a collision-limit estimate on r2SCAN-D4//PBE0-D3(BJ) with Lindemann falloff gives the gas-phase reaction RuO2 → RuO + O (remark: not checked against measurements; the program warned about an electronic state; spin-orbit coupling is treated only roughly; the products need a change of spin) a log10 of an upper bound on the rate constant in s⁻¹ (300 °C, in 100 Pa of N2) of -37.1.
a collision-limit estimate on ωB97M(2)//PBE0-D3(BJ) with Lindemann falloff gives the gas-phase reaction NbI4 → NbI3 + I (remark: not checked against measurements) a log10 of an upper bound on the rate constant in s⁻¹ (300 °C, in 100 Pa of N2) of -9.5.
a collision-limit estimate on PBE0-D3(BJ) with Lindemann falloff predicts that the gas-phase reaction RhH(PF3)4 → Rh(PF3)4 + H (remark: not checked against measurements) has a log10 of an upper bound on the rate constant in s⁻¹ (300 °C, in 100 Pa of N2) of -10.1.
a collision-limit estimate on r2SCAN-D4//PBE0-D3(BJ) with Lindemann falloff predicts that the gas-phase reaction SiCl3OH → SiCl2OH + Cl (remark: not checked against measurements) has a log10 of an upper bound on the rate constant in s⁻¹ (300 °C, in 100 Pa of N2) of -23.9.
a collision-limit estimate on r2SCAN-D4//PBE0-D3(BJ) with Lindemann falloff gives the gas-phase reaction CH3CHNH → CH2CHNH + H (remark: not checked against measurements) a log10 of an upper bound on the rate constant in s⁻¹ (300 °C, in 100 Pa of N2) of -16.2.
a collision-limit estimate on ωB97M-V//PBE0-D3(BJ) with Lindemann falloff predicts that the gas-phase reaction CHCCHCHCCH → CHCCHCHCC + H (remark: not checked against measurements) has a log10 of an upper bound on the rate constant in s⁻¹ (300 °C, in 100 Pa of N2) of -30.6.
a collision-limit estimate on PBE0-D3(BJ) with Lindemann falloff gives the gas-phase reaction Rh(EtCp)(cod) → Rh(cyclo[C(CH2)CHCHCHCH])(cod) + CH3 (cod: 1,5-cyclooctadiene) (remark: not checked against measurements) a log10 of an upper bound on the rate constant in s⁻¹ (300 °C, in 100 Pa of N2) of -10.0.
a collision-limit estimate on r2SCAN-D4//PBE0-D3(BJ) with Lindemann falloff gives the gas-phase reaction Al(C2H5)2(MeCp) → Al(C2H5)(MeCp)(CH2) + CH3 (remark: not checked against measurements) a log10 of an upper bound on the rate constant in s⁻¹ (300 °C, in 100 Pa of N2) of -9.1.
a collision-limit estimate on r2SCAN-D4//PBE0-D3(BJ) with Lindemann falloff predicts that the gas-phase reaction CH3C(CH2)OH → CH3C(CH2)O + H (remark: not checked against measurements) has a log10 of an upper bound on the rate constant in s⁻¹ (300 °C, in 100 Pa of N2) of -13.1.
a collision-limit estimate on r2SCAN-D4//PBE0-D3(BJ) with Lindemann falloff gives the gas-phase reaction WOBr2 → WBr2 + O (remark: not checked against measurements; a ground state's spin is unsure) a log10 of an upper bound on the rate constant in s⁻¹ (300 °C, in 100 Pa of N2) of -53.0.
a collision-limit estimate on r2SCAN-D4//PBE0-D3(BJ) with Lindemann falloff predicts that the gas-phase reaction Ru(tmm)(CO)3 → Ru(CO)3 + tmm (tmm: trimethylenemethane) (remark: not checked against measurements; a species has a lower, rearranged form; the products need a change of spin) has a log10 of an upper bound on the rate constant in s⁻¹ (300 °C, in 100 Pa of N2) of -15.5.
a collision-limit estimate on PBE0-D3(BJ) with Lindemann falloff predicts that the gas-phase reaction Hacac → CH3C(O)CHC(CH2)OH + H (Hacac: acetylacetone (enol)) (remark: not checked against measurements) has a log10 of an upper bound on the rate constant in s⁻¹ (300 °C, in 100 Pa of N2) of -17.2.